Simulation summary

Formula, Space group, Functional, Remark, Result
Mg2MnSbO6, P1, HSE06 hybrid DFT, -, calculated least direct gap 2.95 eV; calculated band gap with spin-orbit coupling 2.93 eV
Ag2OF3, P-1, r2SCAN+rVV10, -, calculated least direct gap 0.41 eV
Mg3Si6P8, P4332, HSE06 hybrid DFT, -, calculated least direct gap 2.70 eV; calculated band gap with spin-orbit coupling 2.69 eV
Cs2LiBiBr6, Fm-3m, HSE06 hybrid DFT, -, calculated least direct gap 4.12 eV; calculated band gap with spin-orbit coupling 2.74 eV; calculated least direct gap with spin-orbit coupling 3.14 eV
Dy2V2O7, Fd-3m, HSE06 hybrid DFT, 4f levels left out, calculated least direct gap 2.32 eV
Li4CuNBr2, Immm, HSE06 hybrid DFT, -, calculated least direct gap 2.43 eV; calculated band gap with spin-orbit coupling 2.40 eV
RbNaSeO3, P-3m1, HSE06 hybrid DFT, -, calculated least direct gap 5.83 eV; calculated band gap with spin-orbit coupling 5.58 eV
C15H15BrN4, P21/m, HSE06 hybrid DFT, -, calculated least direct gap 3.88 eV; calculated band gap with spin-orbit coupling 3.74 eV
C5H15B10IO2, P-1, HSE06 hybrid DFT, -, calculated least direct gap 4.96 eV; calculated band gap with spin-orbit coupling 4.70 eV; calculated least direct gap with spin-orbit coupling 4.72 eV
CaLuCuSeS2, Cmcm, HSE06 hybrid DFT, -, calculated least direct gap 2.21 eV; calculated band gap with spin-orbit coupling 2.09 eV
ZnP4O11 (zinc ultraphosphate), P-1, HSE06 hybrid DFT, -, calculated least direct gap 6.90 eV; calculated band gap with spin-orbit coupling 6.89 eV
Ag3HfF7, Cm, GW (G0W0 from r2SCAN), -, calculated least direct gap 4.47 eV; quasiparticle weight at valence top 0.76; quasiparticle weight at conduction bottom 0.84; calculated band gap with spin-orbit coupling 4.36 eV; calculated least direct gap with spin-orbit coupling 4.39 eV
C2H9NO6P2, P-1, r2SCAN+rVV10, -, calculated least direct gap 6.42 eV
Ca2PuO6, Pnnm, HSE06 hybrid DFT, -, calculated least direct gap 2.43 eV
BaIrO5, P-1, HSE06 hybrid DFT, -, calculated least direct gap 1.53 eV
Tl2InVF6, P-1, HSE06 hybrid DFT, -, calculated least direct gap 3.43 eV; calculated band gap with spin-orbit coupling 3.30 eV